According to DFT (r2SCAN), double perovskite Ca2MnReO6 has a volume of 11.7 Å³/atom. According to r²SCANh, Ca8Ge7SbO24 (P-1) has a volume of 10.7 Å³/atom.